{"formula": "monoclinic ZrTiS6", "sg": "Pm", "xc": "LDA", "mixing energy relative to ZrS3 and TiS3 in the P21/m structure [meV/atom]": 16.78, "maximum phonon frequency at Γ (simulation cell) [cm^-1]": 531.3}